## CoFeHf$_{2}$ (P4/mmm, no. 123)
DFT-r2SCAN results
V$_{zz}$(Co): -0.74 ×10²¹ V/m²
EFG asymmetry (Co): 0.00
abs(C$_{Q}$) for Co: 7.55 MHz
highest zero-field quadrupole resonance frequency of the Co nuclei: 1.62 MHz